First-principles data

Calculations on Cr3Ga2C (space group P4132) with DFT (PBE) yield a ΔE_f of 0.00 eV/atom.